PBE+D3(BJ) run on CaMgCl4 (C2/m, monoclinic) finished: polycrystalline shear modulus in the Voigt-Reuss-Hill approximation = 10.73 GPa, E_VRH = 27.14 GPa, ΔH_mix relative to MgCl2 (P-3m1) and CaCl2 (P-3m1) = 20.97 meV per atom, Voigt-Reuss-Hill Poisson ratio ν_VRH = 0.264
DFT (PBE) run on AgSb (P4/mmm, tetragonal) finished: B0 = 67 GPa
DFT (PBE) run on Ti3IrSi4 (Pm, monoclinic), neutral Si monovacancy (VSi) (site 4 of 4), 32-atom host supercell, chemical potentials taken from the elemental phases finished: formation energy = 1.55 eV
DFT (PBEsol) run on Ge7C (P-43m) (remark: doubtful: it includes the strain energy of another functional's geometry) finished: ΔE_mix vs. Fd-3m C and Fd-3m Ge = 316.2 meV per atom
PBEsol0 run on tetragonal TlInTe2 (I4/mcm) finished: calculated largest energy gap near the Fermi level = 1.783 eV, calculated energy separation between the highest filled and lowest empty states = 1.783 eV; vs expt.: band gap = 0.86 eV (indirect)
HSE06 hybrid DFT run on HfZrO4(010) surface (Pc, monoclinic), 15.7 Å thin film finished: ionization potential = 8.33 eV
MACE-MPA-0+D3(BJ) (machine-learned potential) run on Li2TaNbO6 (R3) finished: B0 = 119 GPa
DFT-LDA run on omega-phase Zr, substitutional Ti (TiZr) (11-fold site), x_Ti = 5.56% finished: lattice constant a = 4.902 Å, unit cell dimension c = 3.069 Å, average of the 11 shortest interatomic distances from the doping site = 3.046 Å, atomic volume change ΔΩ/Ω0 = -1.280 %
DFT (PBE) run on GaAlNAs(11-20) surface (P3m1, trigonal), 5.4 Å thin film finished: CBM depth below vacuum = 4.44 eV
PBE0@PBE run on Na2Bi2S3Te (Cm), (010) surface, 6.3 Å film finished: calculated smallest valence-to-conduction band gap at the same k-point = 1.811 eV
DFT (PBE) run on half-Heusler ScAuSn (F-43m), Mn substituting for Sc, 1 in 8 finished: lattice constant a = 6.504 Å, average of the 4 shortest interatomic distances from the doping site = 2.806 Å, atomic volume change ΔΩ/Ω0 = -0.369 %
DFT (PBE) run on Ga2Al5 (R-3m, rhombohedral) finished: DOS within ~0.4 eV of EF = 0.407 states/eV per atom
DFT (PBEsol) run on GaAl3N4 (Cm), Cd substituting for Ga (site 1 of 2), 1 in 4 finished: net spin magnetization integrated over the cell = 0.998 μB, maximum local spin moment = 0.180 μB
DFT (PBE) run on InGaSe3 (R3c), (11-20) surface, 10.2 Å film finished: CBM depth below vacuum = 5.28 eV
DFT-LDA run on Cu2SnS3 (Cc), (010) surface, 11.3 Å film finished: surface formation energy = 0.63 J m-2
DFT-LDA run on HfZr3O8 (Amm2, orthorhombic), Sc dopant on a Zr site (ScZr) (site 1 of 2), 1/6 substitution (remark: doubtful: it includes the strain energy of another functional's geometry) finished: substitution energy E_sub = 2.64 eV
r2SCAN meta-GGA run on LiPd2Sn (Fm-3m, cubic), Co dopant on a Pd site (CoPd), 1/16 substitution finished: substitution energy E_sub = 1.25 eV
DFT (PBE) run on NiSi, thin film exposing the (100) face, roughly 10 Å in thickness, outermost Si sites occupied by Al finished: DOS within ~0.2 eV of EF = 0.482 states/eV per atom
r2SCAN meta-GGA run on CdZnTe2(11-20) surface (P3m1, trigonal), 4.4 Å thin film finished: mean nearest-neighbor separation = 2.622 Å, slab thickness d between the centres of the outermost atoms = 2.915 Å, shortest interatomic contact = 2.571 Å
SevenNet-l3i5 (machine-learned potential) run on hexagonal diamond Sn(0001) surface, 11.3 Å film with H-terminated surfaces finished: surface energy referenced to the bulk and molecular H2 = 0.653 J m-2
DFT (PBEsol) run on WTiN2(10-10) surface (P-3m1, trigonal), 9.8 Å thin film finished: DOS within ~0.2 eV of EF = 0.360 states/eV per atom
DFT (PBEsol) run on Ca4Te3Se (Pm-3m, cubic), neutral Ca monovacancy (VCa) (next to 6 Te), supercell size: 32 atoms finished: average displacement of first-nearest-neighbor atoms away from the defect site = -0.019 Å, largest host-atom relaxation distance = 0.038 Å
r2SCAN meta-GGA run on WMoO6 (P4mm, tetragonal), Ta dopant on a W site (TaW), 1/4 substitution (remark: doubtful) finished: unit cell dimension c = 4.009 Å
WC run on pyrite-type PdSe2, I dopant on a Se site (ISe), 1/16 substitution (remark: doubtful: it includes the strain energy of another functional's geometry) finished: substitution energy E_sub = 0.56 eV
DFT (PBEsol) run on Ge3Si(110) surface (C2/m, monoclinic), 11.4 Å film with H-terminated surfaces finished: film thickness t between the outermost non-hydrogen atom centers = 11.35 Å, closest contact distance among atoms other than hydrogen = 2.350 Å
DFT (PBEsol) run on Pt(110) surface, 9.8 Å thin film finished: calculated energy band gap = 0.00 eV; vs expt.: bulk Pt (Fm-3m): band gap = 0 eV (a metal, no gap)
DFT (PBEsol) run on Zr2CN (P4/mmm, tetragonal) finished: DOS within ~0.2 eV of EF = 0.251 states/eV per atom, mean Fermi velocity ⟨vF⟩ = 8.032 10⁵ m/s
PW91 run on AuFeTe2(10-10) surface (P-3m1, trigonal), 10.7 Å thin film (remark: doubtful: it includes the strain energy of another functional's geometry) finished: surface formation energy = 0.46 J m-2
r2SCAN meta-GGA run on LaIr3B2 (P6/mmm, hexagonal), neutral B monovacancy (VB), supercell size: 36 atoms finished: DOS within ~0.4 eV of EF = 0.369 states/eV per atom
HSE06@PBE run on LiAgF4(001) surface (P2_1/c, monoclinic), 4.0 Å thin film finished: CBM depth below vacuum = 6.21 eV
DFT (PBEsol) run on GeTiO4 (Cmmm), neutral Ti vacancy, 24-atom cell, from the pure elements finished: formation energy = 14.90 eV
revPBE run on Sc2TaNbO8(001) surface (Immm, orthorhombic), 10.3 Å thin film finished: CBM depth below vacuum = 4.64 eV